Computed values

Q: What does DFT (LDA) give for C7H3BrN4 (No. 4) (at 1.5 GPa)?
A: The electron effective mass m* is 3.26 mₑ.